Compound & Symmetry & Method & Remark & Enthalpy of mixing ΔH$_{mix}$ from the I4/mmm end members NbAl$_{3}$ and MoAl$_{3}$ [meV per atom] \\
\hline
Nb2MoAl9 & Fmmm & r²SCAN & doubtful: the cell and its end members may not have kept one structure & -4.450 \\
NbMo$_{2}$Al$_{9}$ & Fmmm, No. 69 & PET-OMat-S (machine-learned potential) & doubtful: the cell and its end members may not have kept one structure & -7.500 \\